ReMo3S5Se3 (P3m1, No. 156), ε_[1-100] = +2%, uniaxial by PBE+D3(BJ) → cell length a 3.255 Å, c 24.36 Å, ρ$_{calc}$ 6.555 g/cm³, mean nearest-neighbour distance 2.439 Å, minimum distance from Mo to its nearest neighbors 2.405 Å, d$_{max}$ from Mo to its first coordination shell 2.538 Å
In4SbAs3 (P-43m) by PET-OMat-S (machine-learned potential) → atomic volume 31.3 Å3/atom
vanadium(IV) telluride (VTe$_{2}$), 2D sheet by PBE → magnetization M 0.30 Bohr magnetons per atom
Sr2HfNbO6 (P4/mmm) by PBE → electronic DOS in a window of about ±0.2 eV centered on the Fermi energy 0.247 states/eV per atom, Hill-averaged shear modulus G$_{H}$ 86.30 GPa, VRH Young's modulus 220.6 GPa, elastic stiffness constant C$_{11}$ 340.8 GPa, elastic stiffness constant C$_{12}$ 76.13 GPa, elastic stiffness constant C$_{13}$ 82.55 GPa
CrTiCN (#8), +1.2% uniaxial strain along [010] by PBE → atomic volume 9.4 Å3/atom
VSnS$_{2}$Se$_{2}$ (#156), +1.6% biaxial strain in the (0001) plane by r2SCAN+rVV10 → electronic DOS in a window of about ±0.2 eV centered on the Fermi energy 0.388 states/eV per atom, spin polarization near E$_{F}$ 78.07 %, largest atomic spin magnetic moment 1.452 Bohr magnetons
TiTa (#221) by rev-vdW-DF2 → formation energy 0.12 eV per atom
dialuminum trisulfide (Al$_{2}$S$_{3}$) (#9) by PBE (remark: without LO-TO splitting) → top zone-centre optical mode 490 cm-1